* tetragonal Ta₃Cr₂ in I4/mmm, No. 139, on the lattice of V3Cr2: optB88-vdW mean density of states in a window of roughly ±0.2 eV centred on E_F 0.684 states/eV per atom
* tetragonal VPd₅Si in P4/mmm, No. 123, on the lattice of TiPd5Si: LDA+SOC mean density of states in a window of roughly ±0.2 eV centred on E_F 0.802 states/eV per atom, maximum local spin moment 1.294 μB, maximum magnitude of the site-projected orbital moment 0.024 μB
* rhombohedral V₂TiZr₂N₅ in R3m, No. 160: SG4 mean density of states in a window of roughly ±0.2 eV centred on E_F 0.502 states/eV per atom
* monoclinic Ca₂IrGaO₆ in C2/m, No. 12: WC mean density of states in a window of roughly ±0.2 eV centred on E_F 0.542 states/eV per atom, spin polarization P close to the Fermi level -37.12 %, maximum local spin moment 0.900 μB
* cubic arsenic monosulfide in Fm3̄m, No. 225: HSE06+D3(BJ) (remark: doubtful) mean density of states in a window of roughly ±0.2 eV centred on E_F 0.552 states/eV per atom
* tetragonal MoAu₃ in I4/mmm, No. 139: MS-B86bl mean density of states in a window of roughly ±0.2 eV centred on E_F 0.706 states/eV per atom, Fermi-surface average of v_F 3.107 10⁵ m/s, spin polarization P close to the Fermi level 25.16 %, maximum local spin moment 1.114 μB
* trigonal Ti₂SnSe₆ in P3̄1m, No. 162, +1.2% shear strain between [11-20] and [1-100]: LDA mean density of states in a window of roughly ±0.2 eV centred on E_F 0.383 states/eV per atom
* Ta3Nb7 in C2/m, +0.5% biaxial strain in the (010) plane: HSE06 mean density of states in a window of roughly ±0.2 eV centred on E_F 1.163 states/eV per atom
* tetragonal TiRh₄Al₅ in P4/mmm, No. 123, -0.75% biaxial strain in the (001) plane: SCAN mean density of states in a window of roughly ±0.2 eV centred on E_F 0.316 states/eV per atom
* cubic Nb₆AlSnC₂ in Fm3̄m, No. 225: HSE06 mean density of states in a window of roughly ±0.2 eV centred on E_F 1.209 states/eV per atom
* HfZrNi2Au in Cmmm, +2% biaxial strain in the (001) plane, other dimensions held: r2SCAN (remark: doubtful) mean density of states in a window of roughly ±0.2 eV centred on E_F 0.590 states/eV per atom, ΔE vs. the undeformed cell 14.09 meV/atom
* cubic Fe₆PtPd in Fm3̄m, No. 225, +1.5% uniaxial strain along [001]: WC mean density of states in a window of roughly ±0.2 eV centred on E_F 1.049 states/eV per atom, spin polarization P close to the Fermi level -67.20 %, maximum local spin moment 2.702 μB, ΔE vs. the undeformed cell 0.506 meV/atom, uniaxial stress (+ tensile, − compressive) 0.878 GPa
* orthorhombic Y₃Ni in Cmcm, No. 63: r2SCAN mean density of states in a window of roughly ±0.2 eV centred on E_F 1.346 states/eV per atom
* hexagonal vanadium disilicide: rSCAN mean density of states in a window of roughly ±0.2 eV centred on E_F 0.544 states/eV per atom
* tetragonal Co₄CuAl₅ in P4/mmm, No. 123: MS-PBEl mean density of states in a window of roughly ±0.2 eV centred on E_F 0.358 states/eV per atom
* tetragonal WZnSi₂ in I4̄m2, No. 119: r2SCAN mean density of states in a window of roughly ±0.2 eV centred on E_F 0.563 states/eV per atom, Fermi-surface average of v_F 4.583 10⁵ m/s
* beta-uranium disilicide: WC mean density of states in a window of roughly ±0.2 eV centred on E_F 1.824 states/eV per atom, Fermi-surface average of v_F 1.743 10⁵ m/s, spin polarization P close to the Fermi level 42.61 %, maximum local spin moment 1.251 μB
* tetragonal triuranium silicide in I4/mmm, No. 139: r2SCAN mean density of states in a window of roughly ±0.2 eV centred on E_F 1.860 states/eV per atom, relative energy E_rel (reference: Pm3̄m structure) -33.96 meV/atom
* MnCo2Ge in Fm-3m, +3% biaxial strain in the (001) plane: MS-PBEl mean density of states in a window of roughly ±0.2 eV centred on E_F 0.352 states/eV per atom, Fermi-surface average of v_F 4.682 10⁵ m/s, spin polarization P close to the Fermi level 93.06 %, maximum local spin moment 3.172 μB, ΔE vs. the undeformed cell 16.45 meV/atom, average in-plane stress (σ_xx + σ_yy)/2 (tensile > 0) 8.000 GPa [lab value: unstrained MnCo2Ge (Fm-3m): ordered moment = 3.61 μB (for Mn, spin moment, neutron scattering)]
* tetragonal Cu₂CrGeSe₄ in I4̄2m, No. 121, -1.5% biaxial strain in the (001) plane: PBEsol mean density of states in a window of roughly ±0.2 eV centred on E_F 0.515 states/eV per atom, spin polarization P close to the Fermi level 60.55 %, maximum local spin moment 3.138 μB, ΔE vs. the undeformed cell 1.593 meV/atom, average in-plane stress (σ_xx + σ_yy)/2 (tensile > 0) -0.686 GPa
* tetragonal Hf₂FeIr in P4/mmm, No. 123: PBEsol mean density of states in a window of roughly ±0.2 eV centred on E_F 0.550 states/eV per atom, Fermi-surface average of v_F 5.442 10⁵ m/s, spin polarization P close to the Fermi level 45.04 %, maximum local spin moment 1.037 μB, MCA energy density (+ easy axis, − easy plane) -0.189 MJ/m³, orbital moment of the most magnetic element 0.020 μB
* Sc4SbS3 in Pmm2: r2SCAN+D3(BJ)-ATM mean density of states in a window of roughly ±0.2 eV centred on E_F 0.481 states/eV per atom
* tetragonal TiAuZn₂ in P4/mmm, No. 123: HSE06 mean density of states in a window of roughly ±0.2 eV centred on E_F 0.507 states/eV per atom, Fermi-surface average of v_F 6.794 10⁵ m/s
* Ir2CoNiAl4 in P4/mmm: OFR2 mean density of states in a window of roughly ±0.2 eV centred on E_F 0.393 states/eV per atom